According to HSE06@PBE, a two-dimensional structure of SnCdSSe in R3m, #160 (2 ML) has a calculated smallest direct gap of 1.436 eV.
According to SCAN, the (010) surface plane of MgZn2S3 in Cm, #8 (thickness t = 17.2 Å) has an electron affinity of 2.98 eV.
According to PBEsol, a W dopant on a Sc site in CsCl-type ScAl (substituted fraction x = 1/16) has a density of states within about 0.4 eV of the Fermi level of 0.673 states/eV per atom.
According to rVV10, an Au dopant on a Cu site in Cu2Al3 in P-3m1, #164 (substituted fraction x = 1/12) (remark: doubtful: it includes the strain energy of another functional's geometry) has a substitution energy of -0.14 eV.
At the LDA level, HfZrSSe3 in P3m1, #156 shows a calculated widest gap near the Fermi level of 0.204 eV and a calculated gap between filled and empty levels of 0.204 eV.
According to PBEsol, the (111) surface plane of cubic Rb2Se (thickness t = 9.2 Å) has an ionization energy of 3.10 eV.
At the LDA level, the (11-20) surface plane of Sn2GeSeTe2 in P3m1, #156 (thickness t = 8.5 Å) (remark: doubtful: it includes the strain energy of another functional's geometry) shows a surface energy of 0.37 J/m2.
According to SevenNet-l3i5 (machine-learned potential), a two-dimensional structure of alpha-SnO in P4/nmm, #129 (1 monolayer) (remark: doubtful: it includes the strain energy of another functional's geometry) has a formation energy of -1.26 eV/atom.
According to GW (G0W0@PBE), ZrTi3O8 in I-42m, #121 has a calculated band gap of 4.00 eV.
At the HSE06@PBE level, the (10-10) surface plane of wurtzite InP in P63mc, #186 (thickness t = 3.6 Å) shows an electron affinity of 3.40 eV. Experiment gives InP (F-43m) an electron affinity of 4.35 eV.
At the r2SCAN level, InGa2AlO6 in R3, #146 shows a calculated widest gap near the Fermi level of 3.673 eV and a calculated gap between filled and empty levels of 3.673 eV.
At the PBE level, Sn2PbGe3Si4 in Pm, #6 shows a density of 4.863 g/cm³, a mean distance to the nearest neighbour of 2.518 Å, a lattice constant a of 7.279 Å, a lattice constant b of 4.232 Å, a lattice constant c of 17.34 Å and a β of the conventional cell of 97.83 °.
According to LDA, a two-dimensional structure of r-BN (1 monolayer) has an electron affinity of 1.48 eV. In the lab, BN (cubic, F-43m) shows an electron affinity of -0.3 eV.
According to PBE, the (010) surface plane of SnGe2N4 in P21/m, #11 (thickness t = 4.8 Å) has a surface energy of 1.73 J/m2.
At the PBE level, the (100) surface of Zr2Au in I4/mmm (6.6 Å film) shows a work function of 3.55 eV.
According to PBEsol, a neutral Ge monovacancy (site 3 of 7) in Ge7Sn in P3m1, #156 (germanium-rich, 32 atoms/cell) (remark: doubtful) has a formation energy of 1.40 eV.
According to PBEsol, the (11-20) surface plane of GaAlO3 in R-3, #148 (thickness t = 4.9 Å) has an ionization energy of 6.82 eV.
According to PET-OMAD-S (machine-learned potential), Ge2CSi7 in Cm, #8 has a longitudinal speed of sound in a polycrystal of 7.273 km/s, a transverse speed of sound in a polycrystal of 4.206 km/s and an elastic Debye temperature of 530.0 K.
At the HSE03 level, Sc2Ti2O7 in C2/m, #12 shows a calculated band gap of 5.09 eV.
At the PBE0@PBE level, a slab cut parallel to the (11-20) plane of GaAlAs2 (t_film ≈ 10 Å, surface ∥ parent {110}_cubic, outermost As → P) shows an electron affinity of 3.92 eV.
At the LDA level, a neutral Hg monovacancy (site 5 of 6) in Hg6Se5Te in P3m1, #156 (36-atom host supercell) (remark: doubtful) shows a net spin moment of the cell of 0.429 μB and a largest spin moment on one atom of 0.032 μB.
At the PBEsol level, the (11-20) surface of In3Ga2P2As3 in R3m (6.2 Å film) shows a surface energy of 0.64 J/m2.
At the PET-MAD-S 1.6 (machine-learned potential) level, the (110) surface of zinc-blende GaP in F-43m (9.6 Å film) shows a surface energy of 0.88 J/m2. When the (110) surface of GaP (F-43m) is measured, the surface energy is 1.9 J/m² (zinc-blende, (110) face).
According to PBEsol, the (110) surface plane of Mg2SnZnO4 in I4mm, #107 (thickness t = 8.7 Å) has an electron affinity of 2.99 eV.
At the PBEsol level, the (11-20) surface of GaAlNAs in P3m1 (5.3 Å film) shows an ionization energy of 5.03 eV.
According to PBE, an In dopant on a Si site in chalcopyrite MgSiP2 (with 10% indium) has a lattice constant a of 5.760 Å, a lattice constant c of 10.41 Å, a mean distance from the doped site to its 4 nearest neighbours of 2.538 Å and a change in volume per atom of 1.992 %.
According to PBE, the (100) surface of LaAlO3 in I4/mcm (5.4 Å film) has a surface energy of 1.04 J/m2.
According to WC, an O dopant on a N site in layered hexagonal AlN in P63/mmc, #194 (substituted fraction x = 1/24) (remark: doubtful: it includes the strain energy of another functional's geometry) has a substitution energy of 0.67 eV.
According to PBE, tetragonal perovskite CsAgF3 has a density of states within about 0.4 eV of the Fermi level of 0.253 states/eV per atom.
At the PBEsol level, a neutral Lu monovacancy in LuH2 in I4/mmm, #139 (24-atom simulation cell, -2% equibiaxial strain parallel to (001)) shows a mean outward shift of the defect site's first shell of neighbours of 0.128 Å and a largest shift of a host atom of 0.257 Å.
According to r2SCAN, NbPb2 in P6222, #180 has a density of states within about 0.4 eV of the Fermi level of 0.545 states/eV per atom.
According to rigid-ion Morse (force field), Mg4Ti2SiGeO12 in R3, #146 has a volume of 10.1 Å³/atom.